Computed values

β-gallia (space group C2/m), tin atom occupying a gallium lattice site (Sn_{Ga}), octahedral Ga site, +1 charge state, free-carrier scattering neglected, defect concentration 1×10²⁰ cm⁻³
functional: PBEsol (partly with r2SCAN force constants) + T-matrix and Boltzmann transport
remark: the same calculation in r2SCAN missed its lab check on dopants that give free carriers; the defect's scattering is probably a little low
average inverse phonon lifetime due to defects at 1.5 THz: 0.66 ns⁻¹
average inverse phonon lifetime due to defects at 2 THz: 3.1 ns⁻¹
average inverse phonon lifetime due to defects at 3 THz: 23 ns⁻¹
average inverse phonon lifetime due to defects at 4 THz: 32 ns⁻¹
average inverse phonon lifetime due to defects at 6 THz: 26 ns⁻¹

4H-silicon carbide (space group P63mc), yttrium atom occupying a carbon lattice site (Y_{C}), 4H phase, Y displaced from the quasi-cubic C site on relaxation, +2 charge state with 1 unpaired spin, 1×10²⁰ defects per cm³, without phonon-electron scattering
functional: HSE06 (partly with r2SCAN force constants) + T-matrix and Boltzmann transport
remark: the same calculation in r2SCAN missed its lab check on dopants that give free carriers; the defect's scattering is probably a little low; leaves out scattering by the defect's spin or reorientation; from a small supercell, whose images affect the defect strongly
average inverse phonon lifetime due to defects at 2 THz: 2.8 ns⁻¹
average inverse phonon lifetime due to defects at 3 THz: 170 ns⁻¹
average inverse phonon lifetime due to defects at 4 THz: 130 ns⁻¹
average inverse phonon lifetime due to defects at 6 THz: 200 ns⁻¹
average inverse phonon lifetime due to defects at 8 THz: 240 ns⁻¹
average inverse phonon lifetime due to defects at 12 THz: 250 ns⁻¹